Calculated properties

Ba7O2Sb3 (space group I4/mmm, no. 139) / r²SCAN+rVV10 / width of the energy range where the principal components of Re ε differ in sign: 0.00 eV / mean interband ε″ (800–2500 nm): 3.0